Computed values

* boron nitride [F-43m], interstitial Cr atom (Crᵢ): DD-RSH-CAM distance from the Cr atom to its nearest neighbour, N (charge +3) 1.85 Å, distance from the Cr atom to its nearest neighbour, B (charge +2) 1.83 Å, distance from the Cr atom to its nearest neighbour, B (charge +1) 1.78 Å, distance from the Cr atom to its nearest neighbour, B (charge 0) 1.77 Å, distance from the Cr atom to its nearest neighbour, B (charge -2) 1.81 Å